| Compound | Space group | observed | Theory | Result |
|---|---|---|---|---|
| Ir$_9$Cu | No. 166 | - | PBE | net spin moment 0.0 μB per atom |
| La$_2$Cu$_2$O$_5$ | No. 13 | - | r2SCAN | enthalpy of formation -2.3 eV/atom |
| MnSiO3 | R-3 | MnSiO3 (rhodonite, P-1): formation enthalpy -1265 kJ/mol (298 K) | r2SCAN+U+rVV10 | enthalpy of formation -2.6 eV/atom |
| Pt$_3$Cd | No. 139 | - | r2SCAN | enthalpy of formation -0.2 eV/atom |
| Pb$_2$MnTeO$_6$ | No. 225 | density 8.643 g/cm³ (cubic, single crystal, X-ray density) | r2SCAN+U | ρ 8.66 g/cm³; energy relative to competing phases 27 meV atom⁻¹ |
| Li$_3$AuCl$_4$ | No. 2 | - | r2SCAN | net spin moment 0.0 μB per atom |
| CsTl(BF$_4$)$_2$ | No. 119 | - | PBE | mean atomic volume 18 Å^3/atom |
| CuUNS | No. 129 | - | r2SCAN | mean atomic volume 16 Å^3/atom |
| BaAg$_2$ZrSe$_4$ | No. 23 | - | r2SCAN | mean atomic volume 29 Å^3/atom |
| NaMnSe$_2$ | No. 12 | - | r2SCAN | net spin moment 0.0 μB per atom |
| CuAu7 | I4/mmm | - | r2SCAN | ρ 17.51 g/cm³; energy relative to competing phases 51 meV atom⁻¹; density of states at the Fermi level 0.26 per eV per atom |
| ordered K$_{0.5}$Na$_{2.5}$Bi | No. 166 | - | r2SCAN+rVV10 | bulk modulus 21 GPa |